Crystal; Space group; Case; Functional; Remark; Result
monoclinic CuF2; P21/c; -; RPBE//rev-vdW-DF2; "not checked against measurements; open d shells are described poorly without a U"; "Gibbs formation energy at 200 °C under 1 bar F2, from solid Cu, harmonic phonons -1.172 eV/atom; Gibbs formation energy at 300 °C under 1 bar F2, from solid Cu, harmonic phonons -1.121 eV/atom; Gibbs formation energy at 400 °C under 1 bar F2, from solid Cu, harmonic phonons -1.070 eV/atom"
sinoite (Si2N2O); -; Zn on the Si site (Zn_{Si}), charge -1, spin 1/2, about C1 symmetry, nucleus: Si with 1 O at 1.62 Å and 3 N at 1.71 to 1.73 Å, 1.73 Å from the atom with the most spin, the higher in isotropic coupling's size of 2 such; HSE06; the isotropic part lacks core polarization; "eigenvalue of A(²⁹Si) closest to zero 28.9 MHz; median-magnitude eigenvalue of A(²⁹Si) 29.9 MHz; ²⁹Si principal hyperfine coupling constant of largest magnitude 30.5 MHz"
Ga–As bond scission in GaCl2(H2O)-AsH2, a molecular model of GaAs, via acidic hydrolysis with H3O⁺ in water; -; 3 more waters included explicitly, 1 mol dm⁻³ etchant, proceeds by hydrolysis; PBE0-D3(BJ)/SMD//B3LYP-D4; "this method missed its lab check; the metal has fewer neighbors than in many solids, so may react far more easily than its film; the metal may hold too few waters; ωB97M-V's barriers on metals are below measured ones"; "overall free-energy barrier ΔG‡ (25 °C, largest climb from the reactants or any earlier minimum) 50.5 kJ mol⁻¹; log10 of the per-bond transition state theory rate in s⁻¹ at 25 °C in 1 M etchant 3.9"
H2O adsorbed on 4H-SiC(0001), with one H on each top Si atom; -; coverage 1.02 per nm², intact; r2SCAN+rVV10; -; "minimum nonbonded H(ads)···H(surf) distance 2.04 Å; largest Δd(O-H) on adsorption 0.002 Å"
gaseous PO2F; -; name: fluorodioxophosphorus; CCSD(T)//ωB97X-D3(BJ); not checked against measurements; "ionization energy without geometry relaxation 13.17 eV; IP_ad 12.81 eV; vertical electron affinity (VEA) 0.61 eV; EA (adiabatic) 1.90 eV; anion VDE 3.15 eV"
SiGe (F-43m) with In on 0.926% of the Si sites (2.2×10²⁰ cm⁻³); -; ordered alloy, periodic array of neutral dopants, at the undoped r2SCAN lattice, no spin-orbit coupling; TASK on r2SCAN geometries; not checked against measurements; "conduction valley offset ΔEL from the band edge (undoped host) 0.541 eV; dopant-induced change in the L-valley offset from the conduction band edge 0.001 eV"
elementary step Al(CH3)3F* + * → Al(CH3)2F* + CH3* on Mo(321); -; -; r2SCAN+rVV10//rev-vdW-DF2; "this method puts whole depositions too far uphill; a bond is so stretched that an adsorbate may be little more than its pieces"; ΔEr (each adsorbed species calculated separately) -1.45 eV
α-Al2O3; -; N on the O site (N_{O}), most stable geometry for each charge state; DD-r2SCAN; "the supercell may bias an open shell's anisotropy; not checked against measurements"; "lowest principal value of the force dipole tensor at defect charge q = 0 (positive when it dilates the crystal) -0.1 eV; intermediate eigenvalue of the elastic dipole tensor in charge state 0 (positive for lattice expansion) 5.5 eV; P1 in the 0 charge state (elastic dipole principal values ordered P1 ≥ P2 ≥ P3, positive for dilatation of the crystal) 7.0 eV"
monoclinic HfO2; P21/c; F on the O site next to H in an interstitial position (F_{O}–H_{i}), 3-fold Hf-coordinated O site, mean distance 2.08 Å, total magnetic moment 1 μB for q = -1 and 0 μB for q = -2, metastable configuration for q = -2; HSE06 + one-dimensional multiphonon theory; "one charge is never the lowest (negative U); one charge would lose its carrier to a band; such values missed their lab check badly, and real capture can be far faster"; "direct MPE electron capture cross section at 300 K (initial charge -1) 1.5e-19 cm²; direct MPE electron capture cross section at 150 K (initial charge -1) 2.8e-22 cm²; direct MPE electron capture cross section at 450 K (initial charge -1) 2e-18 cm²; direct multiphonon rate coefficient for electron capture at T = 300 K into the defect with initial charge q = -1 1.4e-12 cm³/s; local Arrhenius activation energy of the electron-capture cross-section σn at about 300 K, trap charge -1 before capture 0.19 eV"
α-cristobalite SiO2(101) with 4.9 single silanols per nm²; -; "band of the rock of SiH2 bonded to I and O (mixed with the twist of SiH2 bonded to I and O; skeletal bend at SiH2 bonded to I and O; one mode per cell) at the reacting site after the step O-H* + SiH2I2 → O-SiH2I* + HI, 1.6 nm² cell"; PBEsol; "such values missed their lab check in r2SCAN+rVV10; the product may have lower forms"; wave number (harmonic) 547 1/cm
parallel bilayer of MoSe2 on WSe2 midway between AbA BcB and AbA CaC stacking; -; site labels in bottom-up order, uppercase anions, strained to be commensurate, applied vertical displacement field given as D/ε0, D > 0 upward, clamped-ion approximation; r2SCAN+rVV10; not checked against measurements; "E − E(AbA BcB) at -2 V/nm 15.77 meV per unit cell; E − E(AbA BcB) at -1 V/nm 15.51 meV per unit cell; E − E(AbA BcB) at -0.4 V/nm 15.35 meV per unit cell; E − E(AbA BcB) at 0 V/nm 15.25 meV per unit cell; E − E(AbA BcB) at 0.4 V/nm 15.14 meV per unit cell; E − E(AbA BcB) at 1 V/nm 14.97 meV per unit cell"
AlWB; Cmcm; c < a < b setting; r2SCAN + Boltzmann transport with electron-phonon scattering; this method missed its lab check; "electron-phonon resistivity at 295 K along [100] 11.8 μΩ cm; ρph along the b axis at 295 K 56.0 μΩ cm; phonon-limited electrical resistivity along c at 295 K 20.3 μΩ cm; resistivity due to phonon scattering at T = 295 K (1/σ_avg, with σ averaged over directions) 19.7 μΩ cm; electron mean free path at 295 K, ρλ/ρph 11.1 nm"